Task: estimate the r²SCAN result for the (114) surface of TiMn2B4 [Immm].
Answer: surface energy per unit area 2.96 J m-2

Task: estimate the r²SCAN result for the (0001) surface of MgBiO₃ [R3].
Answer: surface energy per unit area 0.58 J m-2

Q: What does r2SCAN+rVV10 give for the (201̄) surface of AlGa₂AsS₃ [Cm]?
A: The surface energy per unit area is 0.71 J m-2.

Q: What does r2SCAN+rVV10 give for the (110) surface of Sn₃BaS₄ [Pm]?
A: The surface energy per unit area is 0.47 J m-2.

Q: What does r²SCAN give for the (310) surface of Ti3Zn2N [P4132]?
A: The surface energy per unit area is 2.13 J m-2.

Q: What does r2SCAN+U give for the (101̄) surface of MnAgF₆ [P1̄]?
A: The surface energy per unit area is 0.29 J m-2.

Task: estimate the r²SCAN result for the (101) surface of MgAg₂GeO₄ [I4̄] (remark: may be polar).
Answer: surface energy per unit area 0.95 J m-2

Task: estimate the r²SCAN result for the (111) surface of TiTaRu2 [Fm-3m].
Answer: surface energy per unit area 2.59 J m-2

Task: estimate the r²SCAN result for the (011) surface of Al₃Sr₂Si [Pmm2] (remark: perhaps lowered by a distortion).
Answer: surface energy per unit area 1.01 J m-2

Q: What does r²SCAN give for the (101̄1) surface of Ba₃P₂S₈ [P3̄m1]?
A: The surface energy per unit area is 0.27 J m-2.

Q: What does r²SCAN give for the (110) surface of Al₄Co₂₅ [I4̄3m]?
A: The surface energy per unit area is 2.23 J m-2.

Task: estimate the r²SCAN result for the (310) surface of antiperovskite Co3SnC [Pm-3m].
Answer: surface energy per unit area 1.62 J m-2